HSE06 predicts that interstitial He in zinc-blende AlAs in F-43m (in the lowest form on its migration path) (remark: not checked against measurements) has a relaxation volume (charge 0) of 3.9 Å³.

HSE06 ΔSCF on r²SCAN+rVV10 geometries gives a surface Zr atom (bonded to 7 O and H; 1.7 Å below the adsorbate-free surface's top heavy atom) beside intact adsorbed trisilylamine on hydroxyl-covered monoclinic ZrO$_2$($\bar{1}$11) with a bridging OH density of 4.5 × 10¹⁴ cm⁻² (surface concentration Γ = 0.75 nm⁻²) (remark: its lab check passed, but had no case like this; its calibration, in a metal, may not carry over; less sure for a transition metal in a compound) a core-level Zr 3d5/2 binding energy (from the vacuum level of the adsorbate-free surface, calibrated to one measured line) of 186.23 eV.

r²SCAN-D4/SMD//B3LYP-D4 predicts that the aqueous cleavage of the Si-O bond of Si(OH)3-OAl(OH)3⁻ (a cluster model of a silicate of Al) by HF with H3O⁺ (3 further explicit waters, etchant at 1 mol/L, its parts already together, associative path) (remark: this method missed its lab check; the metal has fewer neighbors than in many solids, so may react far more easily than its film; the metal may hold too few waters; forms with a further bridge, which can be much lower, were left out) has a Gibbs energy barrier at 25 °C (largest rise from the reactants or any minimum reached first) of 44.2 kJ/mol and a log10 of the Eyring rate per bond in s⁻¹ (25 °C, 1 mol/L of preassociated etchant) of 5.1.

HSE06 on r²SCAN geometries predicts that an O atom (bonded to 1 In and 2 Ga; 2.76 Å from the defect) at interstitial H (charge -1; as H on metal; nearest metals Zn at 1.6 Å, Ga at 1.8 Å, Ga at 2.4 Å, Ga at 2.8 Å and Ga at 2.9 Å) in amorphous In-Ga-Zn oxide (In:Ga:Zn = 1:4:1) (remark: such values missed their lab check; a learned potential made the glass; usually not the lowest form at this charge; includes a lasting rearrangement of the glass) has a quadrupole coupling C_Q of ¹⁷O of 5.56 MHz.

r2SCAN gives an extra O atom in amorphous W64B20N16 (in one cell, at the most stable site, with nearby atoms W 2.01, W 2.04, W 2.08, W 2.11 Å away) (remark: a learned potential made the glass) a vibrational frequency of O in the fixed host (lowest of three modes) of 519 cm⁻¹, a vibrational frequency of O in the fixed host (middle of three modes) of 567 cm⁻¹ and a vibrational frequency of O in the fixed host (highest of three modes) of 636 cm⁻¹.

HSE06 at r²SCAN's lattice gives a nearest-neighbor H$_{i}$–V$_{Ge}$ pair in argutite (germanium oxide) (charge -3, Cs symmetry, local vibrational mode: the highest of 2, mainly a stretch of O-H) a harmonic wavenumber of 3465 cm-1.

harmonic transition-state theory on optB88-vdW//rev-vdW-DF2 gives the reaction Hf(N(CH3)2)3(Cp)* → Hf(cyclo[CCHCHCHCH])(N(CH3)2)3* + H* on Hf/N-terminated HfN(100) (remark: the same calculation in rev-vdW-DF2 missed its lab check on barriers; an adsorbate's ring lies on the surface, and has nearly left its metal) a log10 of the backward rate constant in s⁻¹ (300 °C, per site at unit coverages) of -8.0.

optB88-vdW//rev-vdW-DF2 predicts that the surface reaction CHCHCCHCHCHCC_ads → CHCHCCCHCHCC_ads + H_ads on single-crystal Rh(100) (remark: not checked against measurements) has a reaction energy (each species adsorbed separately) of 0.28 eV.

optB88-vdW on rev-vdW-DF2 geometries gives an ordered monolayer of the phosphonic acid C7H9O3P (R-PO(OH)2 → RPO3H* + ½ H2, R = benzyl) on Ir(111) (clean surface) (5.24 molecules/nm², 2 per cell) (remark: this kind of calculation missed its lab check; such changes were mostly too negative; noisy by about 0.05 eV) a change in work function on coating of -2.26 eV.

PBEsol ΔSCF on r²SCAN geometries gives an added N atom (bonded to 1 Ti at 1.77 Å and 2 Al at 1.83 to 1.92 Å; 1.9 Å into the amorphous Al2O3 from the electrode's outer plane) at N on O's site (1.9 Å into the amorphous Al2O3 from the electrode's outer plane) in a stack of amorphous Al2O3 between TiN(001) electrodes with 5.2 more O per nm² (remark: atoms' shifts narrowly missed their lab check; one small model of the interface; the stack has a lower, rebuilt form) a core-level N 1s binding energy (from the Fermi level, calibrated to one measured line) of 395.48 eV, a core-level N 1s binding-energy shift (relative to the mean line inside the electrode without the defect) of -2.02 eV, an initial-state part of the N 1s shift (relative to the mean line inside the electrode without the defect) of -2.45 eV and a final-state (screening) part of the N 1s shift (relative to the mean line inside the electrode without the defect) of 0.43 eV.

transition-state theory with Eckart tunneling on ωB97M-V//ωB97X-D3(BJ) gives the In(CH$_2$)(CH$_3$)$_2$ + CHF$_3$ abstraction channel of the gas-phase In(CH$_3$)$_3$ + CF$_3$ reaction a log10 of the reaction probability per collision (100 °C, high-pressure limit) of -8.6, a log10 of the reaction probability per collision (200 °C, high-pressure limit) of -8.0, a log10 of the reaction probability per collision (300 °C, high-pressure limit) of -7.6 and a log10 of the reaction probability per collision (400 °C, high-pressure limit) of -7.3.

PBEsol predicts that Re_4 on α-cristobalite SiO$_2$(101) with 4.9 F/nm² (lowest total energy among the structures sampled, no cluster-surface reaction) (remark: the same calculation in r2SCAN+rVV10 missed its lab check; rests on an intact structure that is metastable against reacting with the surface) has a binding energy per atom against isolated adatoms (positive if bound) of 3.96 eV, an energy to detach one atom as an isolated adatom of 6.39 eV, an energy per atom relative to the bulk metal of 4.77 eV and a binding energy per atom against free atoms (positive if bound) of 4.01 eV.

PBEsol on HSE06 geometries gives Be on Ga's site next to Zn on Ga's site in wurtzite GaN in P63mc (charge -1, spin 1/2, about C1 symmetry, nucleus: Ga with 4 N at 1.94 to 1.95 Å, 1.95 Å from the atom with the most spin) (remark: the isotropic part lacks core polarization) an isotropic ⁶⁹Ga hyperfine coupling a of -70.6 MHz and an axial ⁶⁹Ga hyperfine coupling b (A∥ = a + 2b) of -1.66 MHz.

r2SCAN gives polar orthorhombic (Pca21) ZrO$_2$ with Ca on 6.25% of the cation sites and Nb on 12.5% of the cation sites (fully relaxed, single Zr$_{26}$Nb$_4$Ca$_2$O$_{64}$ SQS) (remark: not checked against measurements) a lattice constant a of 5.287 Å, a lattice constant b of 5.064 Å and a lattice constant c of 5.109 Å.

r²SCAN+rVV10 on rev-vdW-DF2 geometries predicts that an ordered monolayer of the sulfonic acid C12H26O3S (R-SO3H → RSO3* + H*, R = dodecyl, H* on a surface anion) on bare RuO$_2$(110) surface (3.4 molecules/nm², 2 per cell) (remark: not checked against measurements; r2SCAN+rVV10's magnetism here may be an artefact) has a work function of the uncoated surface of 5.61 eV.

RPBE//rev-vdW-DF2 gives the reaction Al(acac)(CH3)2* → Al(acac)(CH3)* + CH3* on Al-terminated Ni2Al3(10-11) (acac: acetylacetonate) an activation barrier from the adsorbed reactant of 0.40 eV and an energy of the transition state relative to the gas-phase reactant of -0.47 eV.

PBEsol on HSE06 geometries gives a nearest-neighbor V$_{N}$–S$_{N}$ pair in wurtzite aluminium nitride in P6$_3$mc (charge +1, spin 1/2, about C1 symmetry, nucleus: Al with 3 N at 1.88 to 1.90 Å, 2.67 Å from the atom with the most spin) (remark: the isotropic part lacks core polarization) an isotropic ²⁷Al hyperfine coupling a of 119 MHz and an axial ²⁷Al hyperfine coupling b (A∥ = a + 2b) of 13.5 MHz.

r2SCAN predicts that a nearest-neighbor H$_{i}$–Zn$_{Al}$ pair in corundum (aluminium oxide) (net spin moment: 1 μB for charge -1, 0 μB for charge -2) (remark: one charge is never the lowest (negative U); the pair isn't bound at some charges; such barriers missed their lab check, and real ones can be far lower) has a classical capture barrier from the configuration-coordinate curves (electron capture at charge -1) of 0.06 eV, a Marcus capture barrier (electron capture at charge -1) of 0.06 eV, a classical capture barrier from the configuration-coordinate curves (hole capture at charge -2) of 1.60 eV and a Marcus capture barrier (hole capture at charge -2) of 0.87 eV.

TASK on r²SCAN geometries predicts that BP (F-43m) with Si on 6.25% of the P sites (2.7×10²¹ cm⁻³) (periodic array of neutral dopants, at the undoped r2SCAN lattice, no spin-orbit coupling) (remark: not checked against measurements) has a Fermi level below the valence band edge (undoped host with as many holes in jellium) of 0.622 eV.

r²SCAN ΔSCF gives an O atom (of a hydroxyl; neighbours Ga at 1.89 Å (which has 4 O), In at 2.23 Å (6 O); H at 0.975 Å; 0.98 Å from the defect) at interstitial H (charge +1; as a hydroxyl; nearest metals Ga at 2.5 Å, In at 2.7 Å, In at 3.0 Å, Zn at 3.0 Å and Ga at 3.1 Å) in In-Ga-Zn oxide (amorphous, 1:2:1 metal atomic ratio) (remark: a learned potential made the glass; without the cell's charged background, about 0.2 eV higher per unit of positive charge) a core-level O 1s binding-energy shift (relative to its element's mean in the defect-free film) of 1.72 eV.

HSE06 predicts that C on N's site next to interstitial H in BN in F-43m (charge -1, spin 1/2, about Cs symmetry, nucleus: C with 4 B at 1.52 to 1.56 Å, part of the defect, 1.52 Å from the atom with the most spin) (remark: this charge is never the stable one) has an isotropic ¹³C hyperfine coupling a of -13.4 MHz, an axial ¹³C hyperfine coupling b (A∥ = a + 2b) of 3.06 MHz, a net spin on the atom (in its Voronoi cell) of 0.013 electrons, a net s spin on the atom (in its PAW sphere) of -0.002 electrons and a net p spin on the atom (in its PAW sphere) of -0.001 electrons.

harmonic transition-state theory on RPBE//rev-vdW-DF2 predicts that the reaction Pt(CH2CHCH2)2* → Pt(CH2CHCH2)(CH2CHCH)* + H* on Si-terminated PtSi(011) (axes b < a < c) precovered with 5.7 I per nm² (1.58 nm² cell) (remark: only an estimate, as no saddle converged; may be too fast, as any rise to the separated fragments isn't counted) has a log10 of the reaction probability per collision from the gas (300 °C, if the layer doesn't block it) of -37.4.

HISS gives Si dangling-bond defect of the Si_2O≡Si type near the interface of HfO$_2$ on Si(001) (0.4 Å into the Si from interface 1, the upper (001) face of Si against HfO2, total charge 0, reaction: Si• + H2S → Si-SH + H) (remark: one path at one site in one model; the bonds that change differ from those named; the released atom ends up bonded, not free; not checked against measurements) a reverse barrier of 0.49 eV.

ωB97M-V//r²SCAN+rVV10 gives ClF$_3$ on an initially clean (110) surface of In$_{0.5}$Ga$_{0.5}$As (coverage 0.69 per nm², reacted: split into Cl (on As and In), F (on Ga), F (on In) and F (on Ga and In), 3 Cl-F bonds opened) (remark: the same calculation in r2SCAN+rVV10 missed its lab check; the alloy is an ordered stand-in; other products may be lower) a reactive adsorption energy from the gas (negative if exothermic) of -9.46 eV.

RPBE predicts that Cu diffusion along the coincidence interface between Rh (111) and the O-terminated (0001) face of α-quartz SiO$_2$ (13:4 surface unit cells, twist angle 13.9°, in-plane strain in SiO$_2$ of -1.5% and -1.5%) (remark: the same calculation in r2SCAN missed its lab check; an idealized interface) has an energy of the substitutional Cu above the most stable state of Cu there of 0.00 eV, an energy of the pair of substitutional Cu and a vacancy on Rh sites above the most stable state of Cu there of 0.06 eV and an energy of the Cu interstitial or interstitialcy above the most stable state of Cu there of 0.55 eV.

LAK on r²SCAN geometries gives GaP (F-43m) with Cd on 3.12% of the Ga sites (7.7×10²⁰ cm⁻³) (periodic array of neutral dopants, at the undoped r2SCAN lattice, no spin-orbit coupling) (remark: the same calculation in HSE06 missed its lab check) an optical effective mass (undoped host with as many holes in rigid bands) of 0.486 m_e and a unscreened plasma energy (undoped host with as many holes in rigid bands) of 1.48 eV.

PBEsol ΔSCF on r²SCAN+rVV10 geometries predicts that an F atom (bonded to Ru of the surface; F-surface Ru 2.10 Å) of reacted ClF3 (split into ClF2 (on Ru) and F (on Ru)) on Ru(0001) with 1 ML of H in fcc sites (surface concentration Γ = 0.99 nm⁻²) (remark: not checked against measurements; other products may be lower) has a core-level F 1s binding-energy shift (relative to F bonded to Cl in gaseous ClF3, a mean over 3 such atoms, after adding the adsorbate-free surface's work function) of -5.43 eV.

ωB97M-V//ωB97X-D3(BJ) predicts that gaseous Ti(NEt2)4 (name: tetrakis(diethylamido)titanium) has a N 2p share of the orbital emptied by vertical ionization of 73 %, a H 1s share of the orbital emptied by vertical ionization of 12 %, a C 2p share of the orbital emptied by vertical ionization of 7 %, a Ti 3d share of the orbital emptied by vertical ionization of 6 % and a root-mean-square radius of the orbital emptied by vertical ionization of 2.0 Å.

LDA predicts that perovskite-type KNbO$_3$ ((111) film strained biaxially by +2%, Cm symmetry, a$_{pc}$ ≤ b$_{pc}$ ≤ c$_{pc}$) (remark: not checked against measurements; the cell is polar, so this may be a frozen ferroelectric's response) has an ionic polarization from formal charges of 24.7 μC/cm².

r2SCAN predicts that an O atom (bonded to 3 Ga; 3.99 Å from the defect) at interstitial H (charge -1; as H on metal; nearest metals Ga at 1.5 Å, Ga at 2.5 Å, Ga at 2.8 Å, Ga at 3.2 Å and Ga at 3.4 Å) in a-Ga$_2$O$_3$ (remark: such values missed their lab check; a learned potential made the glass; usually not the lowest form at this charge) has a quadrupole coupling C_Q of ¹⁷O of 5.89 MHz and a field-gradient asymmetry η of 0.48.

PBEsol (partly with r²SCAN force constants) + T-matrix and Boltzmann transport predicts that N$_{i}$ in cubic boron monophosphide (q = -1, defect density 1×10²⁰ cm⁻³, without phonon-carrier scattering) (remark: the same calculation in r2SCAN missed its lab check on dopants that give free carriers; from a small supercell, whose images affect the defect strongly; rough, as an atom is too loosely held to be harmonic) has a mean phonon-defect scattering rate (1.5 THz) of 0.071 ns⁻¹, a mean phonon-defect scattering rate (2 THz) of 26 ns⁻¹, a mean phonon-defect scattering rate (3 THz) of 0.88 ns⁻¹, a mean phonon-defect scattering rate (4 THz) of 2.7 ns⁻¹, a mean phonon-defect scattering rate (6 THz) of 57 ns⁻¹ and a mean phonon-defect scattering rate (8 THz) of 76 ns⁻¹.

r²SCAN+rVV10 predicts that Be$_{Mo}$ in 3R-molybdenum(IV) sulfide has a Bader charge of the Be atom (defect charge 0) of 1.67 e.